First-principles data

When a neutral Ag interstitial in Ag5PS4Cl2 in Cm (36-atom cell) is calculated with r²SCAN, the maximum atomic displacement in the host lattice is 0.277 Å. We ran r²SCAN on a neutral H interstitial in NbNi14Zn in P4/mmm (32-atom cell) and found that its maximum atomic displacement in the host lattice is 0.034 Å.